DFT results

r2SCAN on HSE06 geometries gives the manganese–vacancy complex (Mn_Ga–V_N) in wurtzite GaN in P63mc (charge -1, spin 2, about C1 symmetry, nucleus: Ga with 3 N at 1.97 to 2.02 Å, 2.76 Å from the atom with the most spin) (remark: may be spin-contaminated; the isotropic part lacks core polarization; in a test radical the isotropic part was over 25% off the all-electron value) a ⁶⁹Ga isotropic hyperfine coupling of -351 MHz and a b(⁶⁹Ga) (axial hf term, A∥ = a + 2b) of -9.93 MHz.

HSE06 predicts that the hafnium–lithium complex (Hf_Ga–Li_Ga) in beta-Ga2O3 (charge 0, spin 1/2, on the Ga site with 6 O at a mean 2.00 Å and the Ga site with 6 O at a mean 2.00 Å, about C1 symmetry, nucleus: Ga with 4 O at 1.81 to 1.90 Å, 1.9 Å from the atom with the most spin) (remark: the isotropic part lacks core polarization) has a ⁶⁹Ga isotropic hyperfine coupling of -85.6 MHz and a b(⁶⁹Ga) (axial hf term, A∥ = a + 2b) of 2.34 MHz.